Simulation summary

1. SiH3CH3 on the Mo/Si-terminated (110) surface of tetragonal MoSi2: rev-vdW-DF2 shortest bond between an Si atom of the adsorbate and an Si atom of the surface 2.50 Å, nearest-neighbour Si_ads–Mo_surf distance 2.87 Å, nearest-neighbour H_ads–Mo_surf distance 1.82 Å, C–H bond length in the adsorbate 1.10 Å, C–Si bond length in the adsorbate 1.89 Å, max. Si-H bond length (adsorbate) 1.89 Å